r²SCAN gives the 18 Zn atoms in amorphous InGaZnO_x (In/Ga/Zn molar ratio 2/1/1) (sample 8, generated by quenching, no defect introduced) (remark: not checked against measurements; a learned potential made the glass) a standard deviation of per-atom Zn 1s binding-energy shifts in the initial-state approximation of 0.32 eV, a minimum initial-state Zn 1s binding energy shift relative to the mean of -0.62 eV and a max. initial-state Zn 1s BE shift (vs. the mean of these Zn atoms) of 0.56 eV.